## a single H adatom on Pd(111)
transition-state theory on r2SCAN+rVV10 with PBEsol's prefactor results
remark: this method missed its lab check on barriers; the slab's magnetism may be an artefact
adatom hop rate per path along the easy diffusion direction at 25 °C: 3e+10 s⁻¹
adatom hop rate per path along the easy diffusion direction at 100 °C: 1e+11 s⁻¹
adatom hop rate per path along the easy diffusion direction at 250 °C: 4.4e+11 s⁻¹

## single Co adatom on the Ru_0.75Au_0.25 top layer of Ru(0001)
transition-state theory on r2SCAN+rVV10 results
remark: not checked against measurements; the slab's magnetism may be an artefact; the added element's arrangement is assumed
adatom hop rate per path along the easy diffusion direction at 25 °C: 1500 s⁻¹
adatom hop rate per path along the easy diffusion direction at 100 °C: 110000 s⁻¹
adatom hop rate per path along the easy diffusion direction at 250 °C: 1.5e+07 s⁻¹
adatom hop rate per path along the easy diffusion direction at 400 °C: 2.2e+08 s⁻¹

## single Cr atom adsorbed on 4H-SiC(0001) whose top-layer Si atoms each carry one H
transition-state theory on rev-vdW-DF2 with r2SCAN+rVV10's prefactor results
remark: the same calculation in r2SCAN+rVV10 missed its lab check on barriers; only a scale, as the barrier is under 3 kT
adatom hop rate per path along the easy diffusion direction at 25 °C: 4e+11 s⁻¹
adatom hop rate per path along the easy diffusion direction at 100 °C: 5e+11 s⁻¹
adatom hop rate per path along the easy diffusion direction at 250 °C: 6.5e+11 s⁻¹
adatom hop rate per path along the easy diffusion direction at 400 °C: 7.6e+11 s⁻¹

## P adatom on Ti(0001)
transition-state theory on RPBE with PBEsol's prefactor results
remark: the same calculation in r2SCAN+rVV10 missed its lab check on barriers
adatom hop rate per path along the easy diffusion direction at 25 °C: 9.8e+10 s⁻¹
adatom hop rate per path along the easy diffusion direction at 100 °C: 2.3e+11 s⁻¹

## a single Co adatom on Al(111) with Mo in a quarter of its top layer
transition-state theory on RPBE with PBEsol's prefactor results
remark: not checked against measurements; the adatom is metastable, as it's lower once it enters or rearranges the surface; the adatom is partly embedded, or the surface buckles under it; functionals disagree on its spin; the added element's arrangement is assumed
adatom hop rate per path along the easy diffusion direction at 25 °C: 0.00035 s⁻¹
adatom hop rate per path along the easy diffusion direction at 100 °C: 0.65 s⁻¹
adatom hop rate per path along the easy diffusion direction at 250 °C: 3400 s⁻¹
adatom hop rate per path along the easy diffusion direction at 400 °C: 390000 s⁻¹

## a single Hf adatom on Ta(100)
transition-state theory on r2SCAN+rVV10 results
remark: this method missed its lab check on barriers
adatom hop rate per path along the easy diffusion direction at 25 °C: 5900 s⁻¹
adatom hop rate per path along the easy diffusion direction at 100 °C: 290000 s⁻¹
adatom hop rate per path along the easy diffusion direction at 250 °C: 2.4e+07 s⁻¹
adatom hop rate per path along the easy diffusion direction at 400 °C: 2.8e+08 s⁻¹

## a single W adatom on Mo(110) with Ru in a quarter of its top layer
transition-state theory on PBEsol with r2SCAN+rVV10's prefactor results
remark: not checked against measurements; the added element's arrangement is assumed
adatom hop rate per path along the easy diffusion direction at 25 °C: 6.5e-09 s⁻¹
adatom hop rate per path along the easy diffusion direction at 100 °C: 8.7e-05 s⁻¹
adatom hop rate per path along the easy diffusion direction at 250 °C: 4.4 s⁻¹
adatom hop rate per path along the easy diffusion direction at 400 °C: 1800 s⁻¹

## lone Ga adatom on bare anatase TiO2(101)
transition-state theory on HSE06//r2SCAN+rVV10 with r2SCAN+rVV10's prefactor results
remark: the same calculation in r2SCAN+rVV10 missed its lab check on barriers; the program warned about an electronic state
adatom hop rate per path along the easy diffusion direction at 25 °C: 1.3e+08 s⁻¹
adatom hop rate per path along the easy diffusion direction at 100 °C: 9.8e+08 s⁻¹
adatom hop rate per path along the easy diffusion direction at 250 °C: 1e+10 s⁻¹
adatom hop rate per path along the easy diffusion direction at 400 °C: 3.6e+10 s⁻¹